According to N12-SX, Li3AcSb2 (space group P-3m1, no. 164) has a conduction-band effective mass of 0.21 mₑ. According to DFT (PBEsol), NaSbV4O12 (space group P-1, no. 2) ((001) plane strained biaxially by +1%) has a conduction-band effective mass of 3.37 mₑ. At the rev-vdW-DF2 level, TiNBr (space group R-3m) (+1.5% biaxial strain in the (0001) plane) shows a conduction-band effective mass of 1.40 mₑ. According to r²SCAN+D3(BJ), IBr3 (space group P-1) (at 1 GPa) (remark: doubtful) has a conduction-band effective mass of 0.33 mₑ. At the DFT-LDA level, SrAl2S4 (space group I422, no. 97) (remark: doubtful) shows a conduction-band effective mass of 0.28 mₑ. At the DFT (PBEsol) level, RaSrSTe (space group Cm, no. 8) shows a conduction-band effective mass of 0.40 mₑ. At the HSE03 level, wurtzite MgTe (space group P6_3mc, no. 186) (+5.4% [1-100]/[11-20] shear strain) shows a conduction-band effective mass of 0.18 mₑ. At the TASK level, CBrN (space group Pmmn, no. 59) shows a conduction-band effective mass of 1.08 mₑ. According to r²SCAN+D3(BJ), Na2H16SO12 (space group P-1) (+2.25% biaxial strain in the (001) plane) has a conduction-band effective mass of 0.52 mₑ. According to HSE06 hybrid DFT, Al6Si5 (space group R-3c, no. 167) (5 GPa) has a conduction-band effective mass of 0.22 mₑ. According to HSE06 hybrid DFT, Pb3STe2 (space group Immm, no. 71) ((010)-plane biaxial strain: +3%, cell clamped out of plane) (remark: doubtful) has a conduction-band effective mass of 0.17 mₑ. At the r2SCAN meta-GGA level, GaTaO4 (space group P1, no. 1) shows a conduction-band effective mass of 1.44 mₑ. According to DFT (PBEsol), K2MgZrSe3S (space group C2/m, no. 12) (C2/m configuration, 50% heteroatomic pairs) has a conduction-band effective mass of 0.44 mₑ. At the SG4 level, MgS (space group P3m1, no. 156) shows a conduction-band effective mass of 0.25 mₑ. According to r²SCAN+D3(BJ), YOI (space group R-3m, no. 166) ((0001) plane strained biaxially by -1.2%) has a conduction-band effective mass of 1.23 mₑ. According to HSE06 hybrid DFT, Na2SnBr4 (space group Cmmm, no. 65) has a conduction-band effective mass of 0.53 mₑ.